Calculated properties

Crystal; Symmetry; System; Functional; Remark; Result
SiC (carborundum); P6_3mc; Si-site In impurity at the basal 30° Shockley partial dislocation with C core, 4H polytype, Burgers vector 1/3⟨1-100⟩, line along ⟨11-20⟩, glide plane (0001), core structure: glide set, with its core atoms paired along the line, one defect per 12.3 Å of line; r²SCAN; not checked against measurements; "transition level above the bulk valence band (0/-1, at the core) 0.75 eV; transition level above the bulk valence band (0/-1, in the bulk) 0.22 eV"
Si (elemental silicon); Fd-3m; Pt substituting for Si at the 30° Shockley partial, Burgers vector 1/6⟨112⟩, line along ⟨110⟩, glide plane (111), core structure: glide set, with its core atoms paired along the line, one defect per 15.4 Å of line; r²SCAN; not checked against measurements; "transition level above the bulk valence band (0/-1, at the core) 0.50 eV; transition level above the bulk valence band (+1/0, in the bulk) 0.25 eV; transition level above the bulk valence band (0/-1, in the bulk) 0.66 eV"
GaAs (gallium monoarsenide); F-43m; substitutional Fe on the Ga site at the Ga-core 30° Shockley partial, Burgers vector 1/6⟨112⟩, line along ⟨110⟩, glide plane (111), core structure: glide set, with its core atoms paired along the line, one defect per 16.0 Å of line; r²SCAN; not checked against measurements; transition level above the bulk valence band (0/-1, in the bulk) 0.48 eV